Computed values

Task: estimate the transition-state theory on optB88-vdW//r2SCAN+rVV10 result for the reaction O-H* + Hf(NMe2)4 → O-Hf(NMe2)3* + HNMe2 (Hf(NMe2)4 = tetrakis(dimethylamido)hafnium) at a full inhibitor layer of butanal (bound by butanal + H* → C4H9O*; 3.0 per nm²), less one molecule per cell, on m-ZrO<sub>2</sub>(-111) hydroxylated with 4.5 bridging OH nm⁻² (1.33 nm² supercell, gas pressure 10 Pa) (remark: not checked against measurements; an unconfirmed saddle; the separated products may be too high; with estimated vibrations).
Answer: log10 of the net rate per site in s⁻¹, ignoring competing reactions (150 °C) 4.1, log10 of the net rate per site in s⁻¹, ignoring competing reactions (250 °C) 4.1 and log10 of the net rate per site in s⁻¹, ignoring competing reactions (350 °C) 3.3

Task: estimate the LAK on r2SCAN geometries result for a Zn atom (bonded to 4 O at 1.94 to 2.03 Å) in amorphous InGaZnO<sub>4</sub> with a low mass density of 5.24 g cm⁻³ (defect-free quenched configuration #2) (remark: such values missed their lab check; a learned potential made the glass).
Answer: quadrupole coupling C_Q of ⁶⁷Zn 39.1 MHz

Q: What does r2SCAN+rVV10 give for the band of the symmetric C-H stretch of CH3 bonded to N (2 modes per cell) at the reacting site after the step N-H* + Hf(NEtMe)4 → N-Hf(NEtMe)3* + HNEtMe on (101)-oriented alpha-cristobalite SiO<sub>2</sub> with 4.9 surface NH<sub>2</sub> sites per nm² (A<sub>cell</sub> = 1.6 nm²) (remark: such values missed their lab check in r2SCAN+rVV10; one of several forms of this termination; the product may have lower forms)?
A: The harmonic wavenumber (intensity-weighted mean) is 2926 cm-1, the anharmonic wavenumber (Morse estimate) is 2793 cm-1 and the harmonic wavenumber with D in place of H is 2102 cm-1.

Q: What does transition-state theory on optB88-vdW//r2SCAN+rVV10 give for the reaction OH* + BuSH → SBu* + H2O (BuSH = butanethiol) on hydroxylated rutile SnO2(110), with 4.7 terminal OH and 4.7 bridging OH per nm² (1.29 nm² supercell, gas pressure 10 Pa) (remark: r2SCAN+rVV10 missed its lab check on sticking probabilities; sensitive to the slab's thickness)?
A: The Arrhenius activation energy of the reaction from the adsorbed state (250 °C) is 1.16 eV, the log10 of the rate constant of the reaction from the adsorbed state in s⁻¹ (250 °C) is 0.2, the log10 of the reverse rate constant in s⁻¹ (250 °C) is 0.5 and the log10 of the reaction probability per collision (250 °C) is -10.3.

Q: What does DD-PBE0 on r2SCAN geometries give for an extra Cd atom in amorphous Al2O3 (charge 0, mean over cells' lowest sites) (remark: not checked against measurements; a learned potential made the glass)?
A: The solution energy (against a free Cd atom) is 1.42 eV.

Q: What does r²SCAN give for the asymmetric 38.8° grain boundary (-8 -11 10)/(16 -5 -2) (Σ95) in fcc Cu?
A: The excess volume per area is 0.25 Å and the shortest Cu-Cu distance is 2.27 Å.

Task: estimate the LAK on r2SCAN geometries result for silicon (space group Fd-3m) with a substitutional boron concentration of 1.5×10²¹ atoms/cm³ (3.12 at.%) (neutral dopants in a periodic supercell, undoped r2SCAN lattice parameters, without SOC) (remark: not checked against measurements).
Answer: band velocity relative to the undoped band's (corrected for the array's band folding, at the Fermi surface) 1, spectral weight kept by the unfolded band (at the Fermi surface) 99 %, share of the band on B (at the Fermi surface) 4.2 % and share of the band on the replaced atom before doping (at the Fermi surface) 3.1 %

Task: estimate the RPBE-D3//r2SCAN+rVV10 result for PH<sub>3</sub> on amorphous Al<sub>2</sub>O<sub>3</sub> (7.2 F per nm²) (not dissociated, surface concentration 0.90E14 cm-2) (remark: not checked against measurements; one small patch, and a learned potential made the glass; the surface is metastable, as it has a lower form).
Answer: adsorption energy (negative if bound) -0.81 eV

Q: What does optB86b-vdW give for the midpoint configuration between AbC AcB and AbC BaC in antiparallel-stacked bilayer PtSe<sub>2</sub> (in-plane lattice strained -4% along both axes, site letters run upward, cations lowercase and anions uppercase) (remark: not checked against measurements; sensitive to the choice of valence shells)?
A: The energy relative to AbC AcB stacking is 21.98 meV per unit cell and the interlayer spacing between the facing atomic planes is 3.129 Å.

Task: estimate the LAK ΔSCF on r2SCAN geometries result for an O atom (neighbours Ga at 1.84 Å (which has 4 O), Ga at 1.85 Å (4 O), Ga at 1.88 Å (4 O); 3.72 Å from the defect) at an O vacancy holding one H (charge +1; as H on metal; the missing O was bonded to 3 Ga; nearest metals Ga at 1.7 Å, Ga at 1.9 Å, Ga at 2.1 Å, Ga at 3.3 Å and Ga at 3.4 Å) in amorphous Ga2O3 (remark: not checked against measurements; a learned potential made the glass; without the cell's charged background, about 0.2 eV higher per unit of positive charge).
Answer: core-level O 1s binding-energy shift (relative to its element's mean in the defect-free film) 0.64 eV

Task: estimate the PBE0-D3(BJ)//ωB97X-D3(BJ) result for gaseous PdOBr (name: bromooxopalladium) (remark: not checked against measurements).
Answer: vertical ionization energy 10.05 eV, vertical electron affinity 3.15 eV, adiabatic electron affinity 3.21 eV and anion vertical detachment energy 3.28 eV

Task: estimate the harmonic transition-state theory on rev-vdW-DF2 result for the reaction SiH<sub>2</sub>I(a) → SiHI(a) + H(a) on IrSi(011), Si termination, b < a < c axis convention (remark: this method missed its lab check on barriers).
Answer: log10 of the forward rate constant in s⁻¹ (200 °C) 11.3, log10 of the forward rate constant in s⁻¹ (300 °C) 11.6, log10 of the forward rate constant in s⁻¹ (400 °C) 11.9 and log10 of the backward rate constant in s⁻¹ (300 °C, per site at unit coverages) 9.2

Q: What does CCSD(T)//PBE0-D3(BJ) give for the gas-phase reaction SeH(OMe) → SeH2 + HCHO (remark: not checked against measurements)?
A: The reaction enthalpy at 298 K is -25.2 kJ/mol.

Task: estimate the DD-PBE0 on HSE06 geometries result for a manganese dopant on a zinc site in wurtzite OZn in P6<sub>3</sub>mc, #186 (charge +1, spin 2, about Cs symmetry, nucleus: O with 1 Mn at 1.90 Å and 3 Zn at 2.02 to 2.07 Å, 1.9 Å from the atom with the most spin).
Answer: isotropic ¹⁷O hyperfine coupling a -5.94 MHz, axial ¹⁷O hyperfine coupling b (A∥ = a + 2b) 2.63 MHz, quadrupole coupling eQVzz/h of ¹⁷O -2.03 MHz and net spin on the atom (in its Voronoi cell) 0.045 electrons

Task: estimate the r2SCAN+rVV10 result for an unsupported 4-cation-layer Hf<sub>0.5</sub>Zr<sub>0.5</sub>O<sub>2</sub> (101) slab cleaved from the tetragonal P42/nmc phase (indexed with a = 3.6 Å, b = 3.6 Å, c = 5.2 Å, alternating Hf/Zr layers, no adsorbates) (remark: not checked against measurements).
Answer: spacing between cation layers 1 and 2 (counted from the face with the higher vacuum level) 2.890 Å, spacing between cation layers 2 and 3 (counted from the face with the higher vacuum level) 2.934 Å and spacing between cation layers 3 and 4 (counted from the face with the higher vacuum level) 2.886 Å

Q: What does HSE06 on r2SCAN geometries give for Ti migration by the interstitial mechanism in WN in Pm-3m (remark: not checked against measurements; a lower path may be missing; a hybrid on so coarse a k-mesh is unreliable in a metal)?
A: The migration barrier (in all three dimensions) is 6.81 eV.

Task: estimate the PBE0-D3(BJ)//ωB97X-D3(BJ) result for the gas-phase dissociation SiH3I → SiH2I + H (remark: not checked against measurements).
Answer: bond dissociation energy at 0 K 3.60 eV

Q: What does scalar-relativistic r2SCAN give for an isolated pair of neutral Rb and Tc atoms (lowest electronic state found, spin-unrestricted) (remark: the basis may hold a barely bound electron too tightly)?
A: The expectation value of S² (0.35 Å apart) is 2.00.

Task: estimate the HSE06 on r2SCAN geometries result for a Zn atom (bonded to 4 O at 1.97 to 2.02 Å) in non-crystalline In–Ga–Zn oxide with [In]:[Ga]:[Zn] = 4:1:1 (defect-free quenched configuration #1) (remark: such values missed their lab check; a learned potential made the glass).
Answer: quadrupole coupling C_Q of ⁶⁷Zn -10.6 MHz

Task: estimate the HSE06 on r2SCAN geometries result for an O atom (bonded to 1 Ga and 3 Zn; 3.25 Å from the defect) at an O vacancy holding one H (charge +1; as H on metal; the missing O was bonded to 1 In, 1 Ga and 2 Zn; nearest metals Ga at 1.9 Å, Zn at 2.0 Å, In at 2.5 Å, Zn at 2.6 Å and Zn at 3.3 Å) in non-crystalline In–Ga–Zn oxide with [In]:[Ga]:[Zn] = 1:1:4 (remark: such values missed their lab check; a learned potential made the glass).
Answer: quadrupole coupling C_Q of ¹⁷O 2.32 MHz

Q: What does r2SCAN-D4//ωB97X-D3(BJ) give for the gas-phase dissociative ionization e⁻ + InBrI → InBr⁺ + I + 2 e⁻ (remark: not checked against measurements)?
A: The thermochemical threshold energy at 0 K is 10.25 eV.

Task: estimate the CCSD(T)//PBE0-D3(BJ) result for the gas-phase reaction Zr(SiH3)(NMe2)3 → Zr(SiH3)(NMe2)2 + NMe2 (remark: not checked against measurements).
Answer: bond dissociation enthalpy at 298 K 403.6 kJ/mol

Q: What does scalar-relativistic ωB97M-V give for an isolated pair of neutral K and Br atoms (lowest electronic state found, relative to the separate atoms) (remark: not checked against measurements)?
A: The interaction energy (0.5 Å apart) is 1248.0 eV, the interaction energy (0.6 Å apart) is 704.7 eV, the interaction energy (0.7 Å apart) is 437.1 eV, the interaction energy (0.8 Å apart) is 286.7 eV, the interaction energy (0.9 Å apart) is 192.1 eV and the interaction energy (1 Å apart) is 129.1 eV.

Q: What does RPBE//rev-vdW-DF2 give for the net reaction IrF<sub>6</sub>(gas) + 3 HCOOH(gas) → Ir(solid) + 3 CO<sub>2</sub>(gas) + 6 HF(gas) (remark: this method missed its lab check, putting depositions too far uphill)?
A: The electronic reaction energy is -6.31 eV, the reaction free energy with each gas at 1 bar (200 °C) is -9.66 eV, the reaction free energy with each gas at 1 bar (300 °C) is -10.31 eV and the reaction free energy with each gas at 1 bar (400 °C) is -10.97 eV.

Q: What does r²SCAN give for interstitial Cl in non-crystalline In-Zn oxide of metal ratio In:Zn = 2:1 (at a site where it relaxes in charge state -1 to a chloride ion with one Cl–Zn bond of 2.60 Å and two Cl–In bonds of 2.62 and 2.86 Å, Fermi level at the CBM, relative to ½Cl<sub>2</sub>) (remark: a learned potential made the glass; not checked against measurements; one site in one model; includes a lasting rearrangement of the glass)?
A: The formation energy (charge -1) is -1.19 eV.

Task: estimate the transition-state theory on HSE06-D3(BJ)//r2SCAN+rVV10 (no better than guessing on published processes) result for the initial uptake of GeH4 with no inhibitor on (2×1)-reconstructed Si(100) with each dimer atom capped by a single Cl compared with amorphous SiO<sub>2</sub> bearing 4.1 OH/nm² (at 10 Pa precursor) (remark: r2SCAN+rVV10 missed its lab check on sticking probabilities; first steps on ideal surfaces, not a film's selectivity; one patch of a glass that a learned potential made; the limits are for a further step that takes 1 s or no time; the reference surface relaxed to a lower form; the slab has a lower form; this approach missed its lab check on selectivity; uptake on Cl-terminated Si is rough).
Answer: lower limit of log10 of the uptake rate on Cl-terminated Si over that on SiO2 (400 °C) -4.3, lower limit of log10 of the uptake rate on Cl-terminated Si over that on SiO2 (500 °C) -5.4, lower limit of log10 of the uptake rate on Cl-terminated Si over that on SiO2 (600 °C) -6.2, upper limit of log10 of the uptake rate on Cl-terminated Si over that on SiO2 (400 °C) 0.4, upper limit of log10 of the uptake rate on Cl-terminated Si over that on SiO2 (500 °C) 0.5 and upper limit of log10 of the uptake rate on Cl-terminated Si over that on SiO2 (600 °C) 0.5

Q: What does r2SCAN+rVV10 give for the ligand transfer F* + AlCl(CH3)2 → CH3* + AlFCl(CH3), which hands CH3 to a top In atom (originally bonded to 6 F) on InF3(01-12) (1.17 nm² cell)?
A: The length of the new C-In bond in the product is 2.14 Å.

Task: estimate the ωB97M-V/SMD//B3LYP-D4 result for the aqueous cleavage of the Si-Si bond of Si(GeH3)2(OH)-SiH3 (a cluster model of SiGe) by water (3 further explicit waters, in pure water, direct path with no adduct) (remark: this method missed its lab check).
Answer: electronic energy of the reactant complex relative to the separated reactants -34.9 kJ/mol, electronic energy of the first transition state relative to the separated reactants (Si-O forms, Si-Si breaks and H transfer) 62.3 kJ/mol, electronic energy of the intermediate relative to the separated reactants (with the bond broken and a new group on the center) 52.8 kJ/mol, electronic energy of the second transition state relative to the separated reactants (H transfer) 62.5 kJ/mol and electronic energy of the product complex relative to the separated reactants -117.6 kJ/mol

Task: estimate the LAK on r2SCAN geometries result for As-doped 3C-SiC (F-43m) with 3.12% of the C sites substituted (1.5×10²¹ cm⁻³) (neutral dopants in a periodic supercell, undoped r2SCAN lattice parameters, without SOC) (remark: the same calculation in HSE06 missed its lab check).
Answer: optical effective mass of the electrons 0.372 m_e and unscreened plasma energy 2.37 eV

Task: estimate the PBEsol on r2SCAN geometries result for Cd_Ga at the (0001) extrinsic stacking fault in hexagonal GaN in P6<sub>3</sub>mc, #186 (defect charge of -1) (remark: not checked against measurements).
Answer: segregation energy (on the site nearest the fault plane, negative if bound, from the side of the polar fault on which the guest's energy is lower) 0.182 eV and segregation energy (on the lowest site near the fault, negative if bound, from the side of the polar fault on which the guest's energy is lower) 0.023 eV

Task: estimate the PBE0-D3(BJ) on r2SCAN+rVV10 geometries result for the reaction Si-N + HF → Si-F + H-N of one molecule with one Si-N bond in amorphous SiN:H containing 20 at.% hydrogen (modeled as Si<sub>44</sub>N<sub>62</sub>H<sub>26</sub>) (attack on Si bonded to 4 N, cleaving one typical 1.76 Å bond to N that links 3 Si, at 120° and 122° to that bond) (remark: the glass is a bond-switching model; the highest of 2 saddles; the attacked bond doesn't fully break; a higher saddle may lie on the way).
Answer: computed gap of the cell at Γ (at the transition state) 6.04 eV

Q: What does ωB97M-V/SMD//B3LYP-D4 give for the aqueous cleavage of the Zn-O bond of Zn(OH)(H2O)2-OZn(OH)(H2O)2 (a cluster model of an oxide of In, Ga, Zn or Sn, such as IGZO or ITO) by H3PO4 (3 further explicit waters, etchant at 1 mol/L, a path on which the metal first binds the new group) (remark: this method missed its lab check; includes the metal's uptake of water; the metal may hold too few waters; forms with a further bridge, which can be much lower, were left out)?
A: The Gibbs energy of the reactant complex relative to the separated reactants (25 °C) is -51.9 kJ/mol, the Gibbs energy of the intermediate relative to the separated reactants (with the bond whole and a new group other than water on the metal, 25 °C) is -81.8 kJ/mol, the Gibbs energy of the second transition state relative to the separated reactants (Zn-O breaks, 25 °C) is -50.3 kJ/mol and the Gibbs energy of the product complex relative to the separated reactants (25 °C) is -66.4 kJ/mol.